Zn3Pd (No. 221); HSE06; theoretical band gap 0.00 eV
Mo3Ta2 (No. 166), neutral vacant molybdenum site (next to 4 Mo and 4 Ta), 35-atom cell, Ta-rich; MS-PBEl (remark: doubtful: it includes the strain energy of another functional's geometry); defect formation energy 3.99 eV